Simulation summary

formula	space group	functional	result
Ba8RhAu2Ga	Cmmm	r²SCAN	width of the photon-energy range with hyperbolic dispersion 0.00 eV; average interband ε₂ between 800 and 2500 nm 24
hexagonal ZrFe5	P6/mmm	r²SCAN	site-projected magnetic moment of Zr -0.62 μB
monoclinic Sr2AgIn	P21/m	r²SCAN	reflectance at a wavelength of 450 nm 41 %; reflectance at a wavelength of 550 nm 53 %; reflectance at a wavelength of 633 nm 61 %; reflectance at a wavelength of 650 nm 62 %
cubic SrGd2O4	Fd-3m	r²SCAN	average spin moment per Gd atom including induced moments 7 μB
tetragonal CaRuSb	P4/nmm	r²SCAN	width of the photon-energy range with hyperbolic dispersion 0.00 eV; average interband ε₂ between 800 and 2500 nm 14
tetragonal W2AlB2	P4/mbm	r²SCAN	small-sphere absorption in water over the 400–700 nm range 7.1 μm²/μm³; small-sphere absorption in water over the 700–1350 nm range 5.0 μm²/μm³
monoclinic Rb2NiIO6	C2/m	r²SCAN	electric field gradient (EFG) Vzz at rubidium nuclei 3.50 ×10²¹ V/m²; EFG asymmetry parameter η at the Rb site 0.25; absolute value of the nuclear quadrupole coupling constant of rubidium 11.3 MHz; highest Rb NQR frequency 5.70 MHz; electric field gradient (EFG) Vzz at nickel nuclei -6.69 ×10²¹ V/m²; EFG asymmetry parameter η at the Ni site 0.29
trigonal Sr3Mn2NbO9	P-3m1	r2SCAN+U	electron band mass 0.88 m0
tetragonal MgAl2S4	I-4	r²SCAN	n-type DOS effective mass 0.45 m0; effective density of states at the conduction band edge at 300 K 7.7e+18 cm⁻³; energy separation between the two lowest conduction bands 0.46 eV; effective mass of a hole (m*h) 4.3 m0; density-of-states mass md* for holes 11 m0; Nv at 300 K 9.5e+20 cm⁻³
orthorhombic Ga5As3S3	Pmm2	r2SCAN shifted to the HSE06 gap	long-wavelength index of refraction 2.78; electronic dielectric constant 7.74; 589 nm refractive index 3.10; static electronic birefringence 0.010; birefringence at a wavelength of 589 nm 0.034; direct absorption onset at α = 1 μm⁻¹ 2.06 eV
tetragonal K2PtCl4F2	I4/mmm	r2SCAN shifted to the HSE06 gap	direct absorption onset at α = 1 μm⁻¹ 4.06 eV; calculated absorption threshold measured from the band-gap energy 0.72 eV; direct absorption onset at α = 10 μm⁻¹ 4.56 eV; direct optical absorption coefficient α at λ = 589 nm 0.00 per μm; ideal solar cell efficiency η (thickness L = 0.5 μm, direct absorption) 0.4 %
RbKThBr6	P-31c	r2SCAN+rVV10 shifted to the HSE06 gap	direct absorption onset at α = 1 μm⁻¹ 5.85 eV; calculated absorption threshold measured from the band-gap energy 0.17 eV; direct absorption onset at α = 10 μm⁻¹ 5.89 eV; direct optical absorption coefficient α at λ = 589 nm 0.00 per μm; ideal solar cell efficiency η (thickness L = 0.5 μm, direct absorption) 0.0 %